According to r2SCAN ΔSCF on r2SCAN+rVV10 geometries, bare amorphous HfO2 (remark: its lab check passed, but had no case like this; one small patch, and a learned potential made the glass) has an O 1s binding energy (interior line, about 5 Å deep, referenced to the vacuum level, calibrated to one measured line) of 535.61 eV. At the harmonic transition-state theory on optB88-vdW//rev-vdW-DF2 level, SiBr2Cl* → SiBr2* + Cl* on the Si-terminated (10-11) surface of hexagonal MoSi2 (remark: the same calculation in rev-vdW-DF2 missed its lab check on barriers; the surface itself rearranges) shows a lg(k_fwd/s⁻¹) at 200 °C of 9.4, a lg(k_fwd/s⁻¹) at 300 °C of 10.0, a lg(k_fwd/s⁻¹) at 400 °C of 10.4 and a log10(k_rev/s⁻¹) at 300 °C, per site at unit coverages of 3.0. At the r2SCAN+rVV10 level, the etch step (*O)3Si(CH3) + HCl(g) → (*O)2SiCl(CH3) + *OH (HCl breaking the Si-O back bond) on amorphous SiO2 with 4.1 Si-CH3 per nm² (at the Si that starts bonded to O at 1.61, O at 1.64, O at 1.66 and C at 1.84 Å, whose 1.66 Å bond breaks, 1.45 nm² cell) (remark: this method missed its lab check on barriers; may include the release of crowding strain; one patch of a glass that a learned potential made; one site of one small amorphous model) shows an energy barrier from the adsorbed reactants to the transition state of 1.40 eV, a transition-state energy relative to the separated reactants of 1.03 eV and an E_a,rev of 2.06 eV. At the rev-vdW-DF2 level, SiHF2* → SiHF* + F* on the Si-terminated CoSi2(111) surface shows a stretched F-Si bond length in the TS geometry (bond breaking) of 2.26 angstrom, a magnitude of the imaginary frequency at the transition state in the rigid-slab approximation of 124 cm⁻¹, a q_Bader(ads) at the TS of -0.50 e and a ΔZPE‡ (forward) of -0.03 eV. At the harmonic transition-state theory on RPBE//rev-vdW-DF2 level, bond scission in adsorbed C2H4 to give 2 CH2* on W(110) shows a lg(k_fwd/s⁻¹) at 200 °C of 5.0, a lg(k_fwd/s⁻¹) at 300 °C of 6.4, a lg(k_fwd/s⁻¹) at 400 °C of 7.5, a log10(k_rev/s⁻¹) at 300 °C, per site at unit coverages of 1.9 and a log10 of the reaction probability per incident gas molecule at 300 °C of -1.2. According to RPBE//rev-vdW-DF2, C5H6(ad) → C5H5(ad) + H(ad) on the (111) facet of Mo has an intrinsic activation energy of the surface step, from the adsorbed reactant of 0.53 eV and an E_a,app (from the gas-phase reactant) of -0.47 eV. According to r2SCAN, an unsupported (001) film with a thickness of 0.64 nm, made of TiSi2 (space group No. 70) (with a the shortest axis and c the longest, 3 atomic layers, with 5.1 N atoms/nm² adsorbed in an ordered layer on the top face, 300 K, current along [1-10], by projection on atomic spheres) has a proportion of the total ballistic conductance G_bal in the nitrogen adlayer of 2.5 %, a G_layer/G_total (ballistic, layer 1 from the top, Ti/Si) of 40.3 %, a G_layer/G_total (ballistic, layer 2 from the top, Ti/Si) of 28.2 % and a G_layer/G_total (ballistic, layer 3 from the top, Ti/Si) of 28.9 %. At the r2SCAN+rVV10 level, the reaction O-H* + Ru(EtCp)(NC4H4) → O-Ru(NC4H4)* + EtCpH (Ru(EtCp)(NC4H4) = (ethylcyclopentadienyl)(pyrrolyl)ruthenium) on hydroxylated monoclinic ZrO2(-111) with 4.5 bridging OH nm⁻² (1.33 nm² cell) shows an interatomic distance across the newly formed Ru–O bond in the relaxed product of 1.82 angstrom. According to transition-state theory on optB88-vdW//r2SCAN+rVV10, the reaction Hf(NEtMe)4 → C12H31HfN4* + H* (by C-H scission; Hf(NEtMe)4 = tetrakis(ethylmethylamido)hafnium) at a full inhibitor layer of acetylacetone (enol) (bound by Hacac → C5H7O2* + ½ H2; 2.7 per nm²), less one molecule per cell, on bare (111) face of copper (1.48 nm² cell, gas at 10 Pa) (remark: not checked against measurements; a product has no bond to the surface, and might desorb; assumes that the H is carried off; from a constrained structure, not a true saddle; the inhibitors move aside, over an unknown barrier; with estimated vibrations) has a lg(r_net / s⁻¹) per site, competing pathways excluded, T = 150 °C of -0.2, a lg(r_net / s⁻¹) per site, competing pathways excluded, T = 250 °C of -0.9 and a lg(r_net / s⁻¹) per site, competing pathways excluded, T = 350 °C of -1.4. At the transition-state theory on ωB97M-V//r2SCAN+rVV10 level, the ligand transfer O* + SO2Cl2 → O-SO2Cl* + Cl*, which hands Cl to a top Ti atom (originally bonded to 5 O) on adsorbate-free rutile-type TiO2(110) (1.15 nm² cell) (remark: not checked against measurements; a higher saddle may lie on the way; sensitive to the slab's thickness; the barrier may be largely the molecule's release from another site) shows a log10 of the rate of passing over the activation barrier in s⁻¹ per available site, gas reactant at 1 Torr, 250 °C of -9.8, a log10 of the rate of passing over the activation barrier in s⁻¹ per available site, gas reactant at 1 Torr, 350 °C of -8.1, a log10 of the rate constant (s⁻¹) from the adsorbed state at 150 °C of -12.5, a log10 of the rate constant (s⁻¹) from the adsorbed state at 250 °C of -7.7 and a log10 of the rate constant (s⁻¹) from the adsorbed state at 350 °C of -4.3. At the HSE06 (relaxed in HSE06) level, nitrogen incorporated in place of oxygen in an amorphous oxide of In, Ga and Zn in the atomic ratio 2:1:3 (remark: a learned potential made the glass; not checked against measurements, and a related check on crystals missed) shows a standard deviation over sites of the effective correlation energy U of 0.31 eV. According to PBEsol ΔSCF on r2SCAN+rVV10 geometries, a surface N atom (bonded to 2 Si, and to Zr of the adsorbate; 1.4 Å below the adsorbate-free surface's top heavy atom) beside the adsorbed product of the step N-H* + ZrCl4 → N-ZrCl3* + HCl on β-Si3N4(0001) surface with 6.0 NH2 and 6.0 NH groups per nm² (coverage 0.67 per nm²) (remark: its lab check passed, but had no case like this; the product may have lower forms) has a N 1s BE (vs. E_vac of the adsorbate-free surface, one-point calibration to experiment) of 400.10 eV and an E_B(N 1s) − E_B(substrate N 1s) of -0.45 eV. According to PBE0-D3(BJ)/SMD//B3LYP-D4, Si-Si bond cleavage in Si(SiH3)2(OH)-SiH3 (a cluster model of silicon) by HF2⁻ in aqueous solution (3 further explicit waters, etchant at 1 mol/L, associative path) (remark: this method missed its lab check) has a G(reactant complex) − G(separated reactants) at 25 °C of 16.3 kJ mol⁻¹, a ΔG‡(TS1) vs. separated reactants (Si–F formation, 25 °C) of 59.8 kJ mol⁻¹, a G_rel of the 1st intermediate (adduct, T = 25 °C, referenced to separated reactants) of 50.1 kJ mol⁻¹, a Gibbs free energy change at 25 °C from the separated reactants to the second intermediate, with the bond broken and a new group bonded to the central atom of 68.0 kJ mol⁻¹, a ΔG‡ of TS3 (step with 2 H transfers) with respect to the separated reactants at 25 °C of 73.9 kJ mol⁻¹ and a ΔG of the product complex vs. separated reactants (25 °C) of -57.3 kJ mol⁻¹. At the ωB97X-D3(BJ) level, the product complex of the gas-phase silylation Rh(CH2CHCHCH2)Cp + SiH4 → Rh(CH2CHCHCH2)(SiH3) + CpH (singlet) shows a ΔS with respect to the free reactants at 298 K and 1 bar of -163.9 J/(mol K) and a sum of Hirshfeld atomic charges Σq over the fragment from reactant 1 of 0.15 e. According to HSE06, a bismuth atom occupying a zirconium lattice site in ZrHfO4 (space group No. 2) (an ordered alloy) (remark: spin-orbit coupling matters here, and is left out; the host's gap may be too narrow; this method missed its lab check) has a transition level (+1/−1) above E_v of 2.02 eV and a transition level (+1/−1) below E_c of 3.43 eV. According to harmonic transition-state theory on r2SCAN+rVV10//rev-vdW-DF2, the reaction Al(CH3)3F(a) → Al(CH3)3(a) + F(a) on Al-terminated γ-TiAl(110) (remark: the same calculation in rev-vdW-DF2 missed its lab check on barriers; the surface itself rearranges; DFT didn't follow the whole path; the slab's lower magnetic state isn't used; further bonds break past the saddle) has a lg(k_fwd/s⁻¹) at 200 °C of 4.0, a lg(k_fwd/s⁻¹) at 300 °C of 5.3, a lg(k_fwd/s⁻¹) at 400 °C of 6.2 and a log10(k_rev/s⁻¹) at 300 °C, per site at unit coverages of 6.3.